Computed values

At the HSE06 on r2SCAN geometries level, an O atom (bonded to 1 In, 1 Ga and 1 Zn; 2.48 Å from the defect) at an O vacancy holding one H (charge -1; as H on metal; the missing O was bonded to 3 Ga; nearest metals Ga at 1.5 Å, Ga at 1.6 Å, Ga at 2.1 Å, Ga at 2.7 Å and Ga at 3.4 Å) in amorphous oxide with a metal composition of In:Ga:Zn = 1:4:1 (remark: such values missed their lab check; a learned potential made the glass; metals trap two of the electrons, and in HSE06 such forms are almost never as stable as charge +1) shows a nuclear quadrupole coupling constant C_Q of ¹⁷O of 5.08 MHz.
At the r2SCAN level, an O atom (bonded to 1 In and 2 Ga at 1.86 to 2.05 Å) in amorphous oxide with a metal composition of In:Ga:Zn = 2:1:1 (quenched, defect-free, sample ID 7) (remark: such values missed their lab check; a learned potential made the glass) shows a nuclear quadrupole coupling constant C_Q of ¹⁷O of 6.50 MHz and an EFG asymmetry parameter η of 0.26.
According to HSE06 on r2SCAN geometries, an O atom (bonded to 4 In at 2.10 to 2.29 Å) in am-In₂O₃ (quenched, defect-free, sample ID 1) (remark: such values missed their lab check; a learned potential made the glass) has a nuclear quadrupole coupling constant C_Q of ¹⁷O of 2.85 MHz.
According to LAK on r2SCAN geometries, an O atom (bonded to 1 In, 1 Ga and 2 Zn at 1.90 to 2.15 Å) in amorphous InGaZnO4 of low density (5.24 g/cm³) (defect-free, quenched sample 4) (remark: such values missed their lab check; a learned potential made the glass) has a nuclear quadrupole coupling constant C_Q of ¹⁷O of -2.39 MHz.
At the r2SCAN level, an O atom (bonded to 2 In and 1 Zn at 1.93 to 2.13 Å) in amorphous oxide with a metal composition of In:Ga:Zn = 3:1:2 (quenched, defect-free, sample ID 3) (remark: such values missed their lab check; a learned potential made the glass) shows a nuclear quadrupole coupling constant C_Q of ¹⁷O of 5.53 MHz and an EFG asymmetry parameter η of 0.23.
According to HSE06 on r2SCAN geometries, an O atom (bonded to 3 Ga at 1.87 to 1.93 Å) (the lower in coupling of 2 such) in am-Ga₂O₃ (quenched, defect-free, sample ID 4) (remark: such values missed their lab check; a learned potential made the glass) has a nuclear quadrupole coupling constant C_Q of ¹⁷O of 3.92 MHz.
At the r2SCAN level, an O atom (bonded to 1 In and 2 Ga; 2.82 Å from the defect) at interstitial H (charge -1; as a hydroxyl; nearest metals Ga at 2.3 Å, In at 2.6 Å, In at 2.7 Å, Ga at 2.7 Å and In at 2.9 Å) in amorphous In-Ga-Zn oxide (In:Ga:Zn = 2:2:1) (remark: such values missed their lab check; a learned potential made the glass; the structure isn't a minimum in HSE06; metals trap two of the electrons, and in HSE06 such forms are almost never as stable as charge +1) shows a nuclear quadrupole coupling constant C_Q of ¹⁷O of 5.06 MHz and an EFG asymmetry parameter η of 0.80.
According to HSE06 on r2SCAN geometries, an O atom (of a hydroxyl; neighbours Ga at 1.88 Å (which has 4 O), In at 2.14 Å (5 O); H at 1.007 Å; 1.01 Å from the defect) at interstitial H (charge +1; as a hydroxyl; nearest metals Ga at 2.4 Å, In at 2.7 Å, In at 2.7 Å, Ga at 3.0 Å and Zn at 3.3 Å) in amorphous oxide with a metal composition of In:Ga:Zn = 1:3:2 (remark: such values missed their lab check; a learned potential made the glass) has a nuclear quadrupole coupling constant C_Q of ¹⁷O of 6.02 MHz and an EFG asymmetry parameter η of 0.54.
At the LAK on r2SCAN geometries level, an O atom (bonded to 2 In and 2 Ga at 1.90 to 2.54 Å) in amorphous In-Ga-O with In:Ga = 1:5 (quenched, defect-free, sample ID 1) (remark: such values missed their lab check; a learned potential made the glass) shows a nuclear quadrupole coupling constant C_Q of ¹⁷O of 3.88 MHz.
At the HSE06 on r2SCAN geometries level, an O atom (bonded to 2 In and 2 Ga at 1.87 to 2.22 Å) in amorphous oxide with a metal composition of In:Ga:Zn = 4:1:1 (quenched, defect-free, sample ID 4) (remark: such values missed their lab check; a learned potential made the glass) shows a nuclear quadrupole coupling constant C_Q of ¹⁷O of 3.23 MHz.
According to HSE06 on r2SCAN geometries, an O atom (bonded to 2 In and 1 Ga; 3.95 Å from the defect) at interstitial H (charge -1; as a hydroxyl; nearest metals Ga at 2.5 Å, In at 2.6 Å, Ga at 2.6 Å, In at 2.8 Å and Ga at 2.9 Å) in amorphous In-Ga-O with In:Ga = 1:2 (remark: such values missed their lab check; a learned potential made the glass; metals trap two of the electrons, and in HSE06 such forms are almost never as stable as charge +1; includes a lasting rearrangement of the glass) has a nuclear quadrupole coupling constant C_Q of ¹⁷O of 2.69 MHz.
According to r2SCAN, an O atom (bonded to 1 In, 1 Ga and 1 Zn; 3.42 Å from the defect) at interstitial H (charge +1; as a hydroxyl; nearest metals Zn at 2.3 Å, In at 2.4 Å, In at 2.5 Å, Zn at 2.6 Å and In at 3.0 Å) in amorphous oxide with a metal composition of In:Ga:Zn = 5:1:6 (remark: such values missed their lab check; a learned potential made the glass) has a nuclear quadrupole coupling constant C_Q of ¹⁷O of 4.97 MHz and an EFG asymmetry parameter η of 0.29.
At the LAK on r2SCAN geometries level, an O atom (bonded to 2 In and 1 Ga; 3.44 Å from the defect) at interstitial H (charge -1; as a hydroxyl; nearest metals In at 2.4 Å, In at 2.5 Å, In at 2.6 Å, Ga at 2.8 Å and In at 3.1 Å) in amorphous In-Ga oxide (In:Ga = 2:1) (remark: such values missed their lab check; a learned potential made the glass; the structure isn't a minimum in HSE06; it may ionize in a larger cell; metals trap two of the electrons, and in HSE06 such forms are almost never as stable as charge +1) shows a nuclear quadrupole coupling constant C_Q of ¹⁷O of 2.86 MHz.
According to HSE06 on r2SCAN geometries, an O atom (bonded to 1 Ga and 2 Zn; 3.55 Å from the defect) at interstitial H (charge -1; as a hydroxyl; nearest metals Ga at 2.3 Å, Zn at 2.5 Å, Zn at 2.8 Å, Zn at 2.9 Å and Zn at 3.0 Å) in amorphous Ga-Zn-O with Ga:Zn = 1:1 (remark: such values missed their lab check; a learned potential made the glass; metals trap two of the electrons, and in HSE06 such forms are almost never as stable as charge +1; includes a lasting rearrangement of the glass) has a nuclear quadrupole coupling constant C_Q of ¹⁷O of 4.35 MHz.
According to r2SCAN, an O atom (bonded to 1 In and 2 Ga; 3.16 Å from the defect) at interstitial H (charge +1; as a hydroxyl; nearest metals Zn at 2.3 Å, Ga at 2.5 Å, In at 2.7 Å, Zn at 2.8 Å and Ga at 3.0 Å) in amorphous oxide with a metal composition of In:Ga:Zn = 1:2:1 (remark: such values missed their lab check; a learned potential made the glass; includes a lasting rearrangement of the glass) has a nuclear quadrupole coupling constant C_Q of ¹⁷O of 6.13 MHz and an EFG asymmetry parameter η of 0.17.
According to LAK on r2SCAN geometries, an O atom (bonded to 3 Zn; to 1 In and 2 Zn without the defect; 2.94 Å from the defect) at an O vacancy holding one H (charge -1; as H on metal; the missing O was bonded to 1 In, 1 Ga and 2 Zn; nearest metals Ga at 1.9 Å, Zn at 2.0 Å, Zn at 2.3 Å, In at 2.9 Å and Zn at 3.5 Å) in amorphous oxide with a metal composition of In:Ga:Zn = 1:3:6 (remark: such values missed their lab check; a learned potential made the glass; it may ionize in a larger cell; metals trap two of the electrons, and in HSE06 such forms are almost never as stable as charge +1) has a nuclear quadrupole coupling constant C_Q of ¹⁷O of 4.82 MHz.